Computed values

HSE06-D3(BJ) on r2SCAN+rVV10 geometries gives one HF molecule on free-standing monolayer h-BN with a six-atom hole (one ring) whose 6 rim atoms each carry one H (in its physisorption well) a computed Γ-point energy gap Eg in a supercell with 72 sheet atoms of 5.64 eV.